First-principles data

GaAs0.9375P0.0625/In0.75Ga0.25P grown on GaAs(001) by HSE06 with spin–orbit coupling -> conduction band offset E_c(In0.75Ga0.25P) − E_c(GaAs0.9375P0.0625) -0.084 eV, valence band offset E_v(GaAs0.9375P0.0625) − E_v(In0.75Ga0.25P) 0.345 eV, calculated E_g(GaAs0.9375P0.0625) 1.354 eV, calculated E_g(In0.75Ga0.25P) 1.615 eV
MgTe/CdSe0.5Te0.5 on CdTe(001) by HSE06 with spin–orbit coupling -> conduction band offset E_c(CdSe0.5Te0.5) − E_c(MgTe) -1.422 eV, valence band offset E_v(MgTe) − E_v(CdSe0.5Te0.5) -0.435 eV, calculated E_g(MgTe) 2.935 eV, calculated E_g(CdSe0.5Te0.5) 1.078 eV
Pnma Ni2Si(100) on Pna21 LiB3O5(100) by r2SCAN+rVV10 (remark: this method failed a lab check: work of separation) -> separation work 0.58 J/m^2
F-43m CuI(110)/I-42d AgInSe2(110) stack by r2SCAN+rVV10 with dielectric-dependent hybrid r2SCAN band edges (remark: not checked against measurements) -> valence band offset E_v(CuI) − E_v(AgInSe2) 0.26 eV, conduction band offset E_c(CuI) − E_c(AgInSe2) 2.15 eV
film of P-3m1 Mg3Sb2(0001) on P2_1/m Y2S3(10-1) by r2SCAN+rVV10 -> separation work 0.66 J/m^2, shortest interfacial contact distance 2.47 Å, interface dipole barrier 0.30 eV
C2/c Y2SiO5(10-1)/I4_1/amd ScVO4(100) stack by r2SCAN+rVV10 with HSE06 band edges -> valence band offset E_v(Y2SiO5) − E_v(ScVO4) 0.45 eV, conduction band offset E_c(Y2SiO5) − E_c(ScVO4) 2.87 eV
P-4m2 InGaAs2(100) [zincblende (110)]/P-4m2 AlInP2(112) [zincblende (110)] stack, lattice match 4 by HSE (remark: not checked against measurements) -> valence band offset E_v(InGaAs2) − E_v(AlInP2) 0.77 eV, conduction band offset E_c(InGaAs2) − E_c(AlInP2) -0.82 eV
Cmcm TiSi2(010) on Im-3m Mo(100) by r2SCAN+rVV10 -> separation work 4.73 J/m^2, shortest interfacial contact distance 2.43 Å, Φ(TiSi2) − Φ(Mo) 0.33 eV
film of Fm-3m CaF2(110) on Fm-3m Pt(110) by r2SCAN+rVV10 (remark: this method missed its lab check) -> out-of-plane electronic dielectric constant of the film 2.21
Fe(110) on MoO2(−101) (tugarinovite structure) by r2SCAN+rVV10 -> ideal work of separation (W_sep) 2.78 J/m^2, interfacial work of adhesion (bounded above by 2γ of the metal) 2.78 J/m^2, contact angle (CA) 91 °, interfacial separation 1.34 Å
F-43m InAs(110) on I-42d AgGaTe2(110) by r2SCAN+rVV10 with dielectric-dependent hybrid r2SCAN band edges (remark: not checked against measurements) -> valence band offset E_v(InAs) − E_v(AgGaTe2) -0.05 eV, conduction band offset E_c(InAs) − E_c(AgGaTe2) -0.92 eV
I-42d ZnGeAs2(110) on I-42d ZnSnAs2(110) by HSE (remark: not checked against measurements) -> valence band offset E_v(ZnGeAs2) − E_v(ZnSnAs2) -0.01 eV, conduction band offset E_c(ZnGeAs2) − E_c(ZnSnAs2) 0.37 eV
Fm-3m Ni(111) on Pmc21 InGaN2(010) [wurtzite (10-10)] by r2SCAN+rVV10 with HSE06 band edges (remark: this method failed a lab check: a barrier's change between two metals on one substrate) -> φ_Bn 0.12 eV, φ_Bp 1.48 eV
InGaP2–amorphous SiO2 interface by dielectric-dependent PBE0 (remark: a learned potential made the glass; this method failed its lab check) -> calculated insulator bandgap E_g 9.830 eV
film of I4/m Ti5Se4(110) on P6_3/mmc MoS2(0001) by r2SCAN+rVV10 -> shortest interfacial contact distance 2.78 Å, interface dipole barrier -0.95 eV
P-6m2 NbN(10-10) on I-42d CuBSe2(110) by r2SCAN+rVV10 (remark: this method failed a lab check: work of separation) -> separation work 0.99 J/m^2
P-3m1 PtSe2(0001) on P6/mmm ScB2(10-11) by r2SCAN+rVV10 -> separation work 1.07 J/m^2, shortest interfacial contact distance 2.10 Å, Φ(PtSe2) − Φ(ScB2) 1.14 eV
ScSn2–SiGe(001) interface by r2SCAN with HSE06 band edges (remark: this method failed its lab check) -> φ_Bn 0.29 eV, φ_Bp 0.74 eV
Ca0.5Pb0.5GeO3/LaAlO3 on Ca0.5Pb0.5GeO3(001) by a dielectric-dependent hybrid with spin–orbit coupling -> valence band offset E_v(Ca0.5Pb0.5GeO3) − E_v(LaAlO3) 1.179 eV, calculated E_g(Ca0.5Pb0.5GeO3) 1.842 eV, calculated E_g(LaAlO3) 5.633 eV
B in place of Si at the interface of NiSi(100) on Si(111), 1.3×10¹⁴ per cm² by r²SCAN (remark: a nearly equal site gives another shift; an idealized interface; this method failed its lab check) -> electron Schottky barrier height shift, doped minus undoped 0.08 eV
SrGeO3/K0.5Na0.5TaO3 grown on SrTiO3(001) by a dielectric-dependent hybrid with spin–orbit coupling (remark: this method failed a lab check: barrier for electrons) -> conduction band offset E_c(K0.5Na0.5TaO3) − E_c(SrGeO3) 1.441 eV
MnSi–Si(001) interface, with Sc segregated at the interface by r2SCAN with HSE06 band edges (remark: this method failed its lab check) -> φ_Bn 0.39 eV, φ_Bp 0.73 eV
film of P-3m1 HfS2(0001) on Immm Rb2PtS2(011) by r2SCAN+rVV10 -> separation work 0.48 J/m^2, shortest interfacial contact distance 3.28 Å, interface dipole barrier 2.61 eV
HfNi2Ga–Ga2AsP(110) interface by r²SCAN -> specific interface energy γ_i 0.85 J/m^2
Ca2In–ZnO(10-10) interface by r²SCAN -> specific interface energy γ_i -3.71 J/m^2
IrSi/amorphous Al2O3 by r²SCAN (remark: a learned potential made the glass) -> work function of the separated electrode 4.843 eV, work of adhesion W_ad for rigid separation 1.642 J/m^2
F-43m ZnTe(100) on F-43m CuI(100), fit 2 by r2SCAN+rVV10 with HSE06 band edges (remark: not checked against measurements) -> valence band offset E_v(ZnTe) − E_v(CuI) -0.35 eV, conduction band offset E_c(ZnTe) − E_c(CuI) -0.87 eV
film of Pn-3m SiC2N4(100) on Fm-3m SrPo(100) by r2SCAN+rVV10 -> separation work 0.63 J/m^2, shortest interfacial contact distance 2.50 Å, interface dipole barrier 2.59 eV
film of P4/nmm BaHCl(001) on Ibam Ba2ZnSb2(010) by r2SCAN+rVV10 -> separation work 0.32 J/m^2, shortest interfacial contact distance 3.21 Å, interface dipole barrier 0.12 eV
P42/nmc ZrO2(001) on Fm-3m Cu(100) by r2SCAN+rVV10 (remark: an idealized interface; this method failed its lab check) -> inverse interfacial capacitance density in the static limit 1.2 m²/F, interface contribution to EOT (relaxed ions) 0.4 Å
BaSnO3/KNb0.25Sb0.75O3 on SrHfO3(001) by a dielectric-dependent hybrid with spin–orbit coupling -> valence band offset E_v(BaSnO3) − E_v(KNb0.25Sb0.75O3) -0.375 eV, calculated E_g(BaSnO3) 3.259 eV, calculated E_g(KNb0.25Sb0.75O3) 2.405 eV
P4/nmm Bi2OS2(001) on F-43m BN(100) by r2SCAN+rVV10 -> separation work 0.57 J/m^2, shortest interfacial contact distance 1.93 Å, interface dipole barrier -0.72 eV